First-principles data

r²SCAN run on Al2Ir2CrTi2Mg (P-4m2, no. 115), substitutional gold on the iridium site (Au_Ir) (14-fold site), 1/8 substitution finished: largest local spin magnetic moment μ_spin = 3.130 Bohr magnetons
HSE run on Co2PtAl4 (C2/m) finished: theoretical E_g = 0.00 eV
r²SCAN run on Mg4RbSb3 (R-3m, no. 166), neutral antimony vacancy defect (Vac_Sb) (4-fold site), supercell of 32 atoms finished: mean radial displacement of the defect's first coordination shell (positive outward) = 0.018 angstrom, maximum change in position of a host atom = 0.381 angstrom
DFT-LDA run on 2H-VS2 (P63/mmc), sheet, 2 layers finished: electronic density of states near the Fermi level (within about 0.2 eV) = 0.982 states/eV per atom, largest local spin magnetic moment μ_spin = 0.000 Bohr magnetons
DFT-LDA run on Cu4WNb3Ti4 (I4mm, no. 107) (remark: doubtful: it includes the strain energy of another functional's geometry) finished: excess enthalpy over a mechanical mixture of P4/nmm TiWCu and P4/nmm TiNbCu = -1.058 meV atom⁻¹
PBEsol+DMFT run on Ni2KSe2 (I4/mmm, no. 139) finished: maximum long-time d-shell magnetic moment in the paramagnetic phase = 0.283 Bohr magnetons, largest instantaneous d-shell magnetic moment = 1.058 Bohr magnetons, mass enhancement m*/m = 1.788
GGA-PBEsol run on TaCoCuAl (P4mm), (110) surface, 8.0 Å film finished: surface energy γ = 2.13 J m⁻²
DFT-LDA run on Cu2YMg2Ge2 (R-3m, no. 166), (11-20) face, thickness t = 8.4 Å (remark: doubtful: it includes the strain energy of another functional's geometry) finished: surface energy γ = 1.29 J m⁻²